According to r2SCAN, 3C-SiC (remark: doubtful: it includes the strain energy of another functional's geometry) has a relative energy vs. the P3m1 polymorph of -0.04 meV/atom.